Simulation summary

[Ca(NH$_{3}$)(H$_{2}$O)$_{7}$]²⁺(aq), square antiprismatic, singlet
functional: ωB97M-V/SMD//B3LYP-D4 with no outer waters
IAO partial charge of Ca: 1.75 e
intrinsic atomic orbital charge on the ammonia ligand: 0.04 e
average IAO charge per water ligand: 0.03 e
highest IAO charge on any H atom: 0.424 e

Ca(C$_{5}$H$_{7}$O$_{2}$)(H$_{2}$O)$_{5}$⁺ (aq), pentagonal bipyramidal, singlet, ligand bound by 2 carbonyl O; ligand, in any protonation state: acetylacetonate
functional: ωB97M-V/SMD//B3LYP-D4 with no outer waters
IAO partial charge of Ca: 1.76 e
intrinsic atomic orbital charge on the acetylacetonate ligand: -0.90 e
average IAO charge per water ligand: 0.03 e
highest IAO charge on any H atom: 0.428 e

[Ca(C$_{2}$O$_{4}$)(H$_{2}$O)$_{6}$] in aqueous solution, dodecahedral, singlet, ligand bound by 2 carboxyl O; ligand, in any protonation state: oxalate
functional: ωB97M-V/SMD//B3LYP-D4 with no outer waters
IAO partial charge of Ca: 1.74 e
intrinsic atomic orbital charge on the oxalate ligand: -1.90 e
average IAO charge per water ligand: 0.03 e
highest IAO charge on any H atom: 0.424 e